crystal  system  method  remark  number of Bader electrons that the electrode gains from the defect  Bader charge of the Ti atom [e]
Hf-site Ti in O-enriched Mo(110)/m-HfO2(010)/Mo(110) (+5.6 O/nm²)  10.5 Å from the electrode's outer plane at interface 2, in the monoclinic HfO2, at a site bonded to 7 O, 9.4×10¹³ per cm²  LAK  one site in one model; a level is partly filled, so the charge isn't a whole one  -0.17  2.28
Ti replacing Hf in a stack of amorphous HfO2 and amorphous SiO2 between TiN(001) electrodes, O excess 1.7 nm⁻²  11.4 Å from the electrode's outer plane at interface 1 (with the amorphous HfO2) and 0.8 Å from the boundary between the oxides, in the amorphous HfO2, at a site bonded to 6 O, 8.6×10¹³ per cm²  LAK  one site in one model  -0.53  2.05